CoTiSi (Pnma, no. 62), uniaxial [010] strain of +3%
functional: DFT (PBE)
longest distance from Si to its first shell of neighbours: 2.668 Å
mean transverse strain: -0.895 %